{"compound": "Ti6C5O (010) surface", "space_group": "C2/m", "system": "slab thickness = 9.1 Å", "method": "r²SCAN", "E_surf [J/m²]": 4.2}
{"compound": "Ti2CuH2 (100) surface", "space_group": "I4/mmm", "system": "slab thickness = 7.8 Å", "method": "PBEsol", "E_surf [J/m²]": 2.0}
{"compound": "Co3Pt4Ni (100) surface", "space_group": "I4/mmm", "system": "slab thickness = 9.4 Å", "method": "EAM (force field)", "E_surf [J/m²]": 2.5}
{"compound": "Cd2ZnSe3 (010) surface", "space_group": "Imm2", "system": "slab thickness = 18.9 Å", "method": "PET-OMAD-S (machine-learned potential)", "E_surf [J/m²]": 0.3}
{"compound": "Np2NSb (11-20) surface", "space_group": "R-3m", "system": "slab thickness = 5.0 Å", "method": "MACE-MPA-0 (machine-learned potential)", "E_surf [J/m²]": 1.0}
{"compound": "ordered TiIn0.8Ga0.2 (110) surface", "space_group": "P4/mmm", "system": "slab thickness = 6.2 Å", "method": "PBEsol", "E_surf [J/m²]": 1.5}
{"compound": "EuH2 (europium dihydride)", "space_group": "Pnma", "system": "(001) face, slab thickness = 13.8 Å", "method": "r²SCAN", "remark": "doubtful: it includes the strain energy of another functional's geometry", "E_surf [J/m²]": 0.8}
{"compound": "BaNiO2 (100) surface", "space_group": "Cmcm", "system": "slab thickness = 14.1 Å", "method": "GAM", "remark": "doubtful: it includes the strain energy of another functional's geometry", "E_surf [J/m²]": 1.1}
{"compound": "Ba2PtSi (010) surface", "space_group": "Amm2", "system": "slab thickness = 10.1 Å", "method": "optB86b-vdW", "remark": "doubtful: it includes the strain energy of another functional's geometry", "E_surf [J/m²]": 0.7}
{"compound": "InAl2B2As5 (010) surface", "space_group": "Cm", "system": "slab thickness = 3.8 Å", "method": "r²SCAN", "E_surf [J/m²]": 0.5}
{"compound": "ZrNb2Mo2 (001) surface", "space_group": "Cmcm", "system": "slab thickness = 7.0 Å", "method": "LDA", "remark": "doubtful: it includes the strain energy of another functional's geometry", "E_surf [J/m²]": 2.6}
{"compound": "Mn5Ga6", "space_group": "Immm", "system": "(001) surface, 11.8 Å film", "method": "MACE-MPA-0 (machine-learned potential)", "E_surf [J/m²]": 1.2}
{"compound": "BaAgBiSe3 (010) surface", "space_group": "P2_1/m", "system": "slab thickness = 6.4 Å", "method": "r²SCAN", "E_surf [J/m²]": 0.6}
{"compound": "Ru3Rh3Co (11-20) surface", "space_group": "R3m", "system": "slab thickness = 6.6 Å", "method": "PBEsol", "E_surf [J/m²]": 3.0}
{"compound": "Mg4MnPd5 (110) surface", "space_group": "P4/mmm", "system": "slab thickness = 6.4 Å", "method": "SevenNet-l3i5 (machine-learned potential)", "remark": "not the ground state", "E_surf [J/m²]": 1.1}
{"compound": "HfTaMn2 (110) surface", "space_group": "P4/mmm", "system": "slab thickness = 8.7 Å", "method": "MACE-MPA-0 (machine-learned potential)", "E_surf [J/m²]": 2.2}